Calculated properties

- hydroxylated hexagonal La2O3(0001), with 10.0 OH per nm², band of the O-H stretch of OH bonded to three La (3 modes per cell) at the reacting site after the step O-H* + MoO2Cl2 → O-MoO2Cl* + HCl, 1.2 nm² cell: DFT (PBEsol) (remark: such values missed their lab check in r2SCAN+rVV10; one of several forms of this termination; the product may have lower forms) intensity-weighted harmonic frequency ΣI_iω_i/ΣI_i 3684 1/cm
- (101) surface of α-cristobalite SiO2 with 4.9 Q³ silanols/nm², band of the bend of OH bonded to Si (mixed with the Si-O stretch of OH bonded to Si; motion of the slab's own bonds; the higher in wavenumber of 2 such; 4 modes per cell), cell area 1.6 nm²: r2SCAN+rVV10 (remark: such values missed their lab check in r2SCAN+rVV10) intensity-weighted harmonic frequency ΣI_iω_i/ΣI_i 986 1/cm
- wurtzite GaN (P63mc), P on N's site next to interstitial N, charge 0, Cs symmetry, local vibrational mode: the 2nd highest of 4: DFT (r2SCAN) harmonic frequency 802 1/cm, harmonic frequency ω with nitrogen-15 substituted for the defect's nitrogen-14 atom 788 1/cm
- hydroxylated monoclinic HfO2(-111), with 2.3 terminal OH and 2.3 bridging OH per nm², gain peak (mostly the O-H stretch of weakly hydrogen-bonded OH bonded to two Hf) in the infrared difference spectrum (after less before, reacting groups only, field normal to the surface, 20 cm-1 line width) of the step O-H* + SiH3(NSi2H6) → O-SiH3* + disilazane, 1.3 nm² cell: r2SCAN+rVV10 (remark: such values missed their lab check in r2SCAN+rVV10; the product may have lower forms) harmonic vibrational frequency 3599 1/cm
- zinc-blende boron nitride, interstitial B (B_i), charge -1, Cs but nearly C2v symmetry, local vibrational mode: the highest of 3, mainly a stretch of N-B: RPBE at r2SCAN's lattice harmonic frequency 1667 1/cm
- Si(110) covered with hydrogen except at the reacting site, band of the symmetric As-H stretch of AsH2 bonded to Ge (mixed with the Si-H stretch of SiH bonded to three Si; one mode per cell) at the reacting site after the step AsH3(g) → AsH2* + H* (at two bonded surface atoms (bare Ge and bare Ge)), cell area 1.3 nm²: r2SCAN+rVV10 (remark: the product may have lower forms) harmonic vibrational frequency 2163 1/cm, anharmonic vibrational frequency in the Morse approximation 2085 1/cm, harmonic freq. (deuterated, H → D) 1540 1/cm
- β-Si3N4(0001) covered with NH2 (6.0 nm⁻²) and NH (6.0 nm⁻²), band of the antisymmetric C-H stretch of CH3 bonded to C (12 modes per cell) at the reacting site after the step N-H* + Mo(NtBu)2(NMe2)2 → N-Mo(NtBu)2(NMe2)* + HNMe2, cell area 1.5 nm²: DFT (PBEsol) (remark: such values missed their lab check in r2SCAN+rVV10; the product may have lower forms) intensity-weighted harmonic frequency ΣI_iω_i/ΣI_i 3032 1/cm
- a-InGaZnO4 (6.9 OH/nm²), band of the symmetric Si-Cl stretch of Cl bonded to Si (mixed with the Si-Si stretch of Si bonded to three Cl and Si; the highest in wavenumber of 3 such; one mode per cell) at the reacting site after the step O-H* + Si2Cl6 → O-Si(SiCl3)Cl2* + HCl (SiCl3 = trichlorosilyl), cell area 1.2 nm²: rev-vdW-DF2 (remark: such values missed their lab check in r2SCAN+rVV10; one small patch, and a learned potential made the glass; the product may have lower forms) harmonic vibrational frequency 586 1/cm
- Cu2O (red copper oxide) (Pn-3m), H–N defect pair (H_i–N_O), charge 0, Cs symmetry, local vibrational mode: the 4th highest of 5, in a phonon gap: DFT (r2SCAN) (remark: its lab check passed, but had no case like this; the structure may be metastable in r2SCAN) harmonic frequency 502 1/cm, harmonic frequency ω with nitrogen-15 substituted for the defect's nitrogen-14 atom 493 1/cm
- diamond-cubic germanium (Fd-3m), substitutional O atom (O_Ge), at the measured lattice, charge -1, C2v symmetry, local vibrational mode: the 2nd highest of 2: hybrid DFT (HSE06) vibrational wavenumber in the harmonic approximation using a cell with 64 sites and a single k point 317 1/cm
- clean Ir(111) surface, band of the antisymmetric N-C stretch of CH3 bonded to N (mixed with the rock of CH3 bonded to N; the higher in wavenumber of 2 such; one mode per cell) at the reacting site before the step SiMe3* → SiMe2* + Me* (earlier: SiMe3(NMe2) dissociates at its bond to NMe2), cell area 1.0 nm²: rev-vdW-DF2 (remark: such values missed their lab check in r2SCAN+rVV10) harmonic vibrational frequency 1104 1/cm
- clean W(110) surface, band of the in-plane vibration of H bonded to three W (mixed with the up-and-down vibration of H bonded to three W; the higher in wavenumber of 2 such; one mode per cell) at the reacting site after the step aniline → NHPh* + H* (aniline dissociates at a bond to H), cell area 1.1 nm²: r2SCAN+rVV10 (remark: such values missed their lab check in r2SCAN+rVV10; the product may have lower forms) harmonic vibrational frequency 876 1/cm, harmonic freq. (deuterated, H → D) 620 1/cm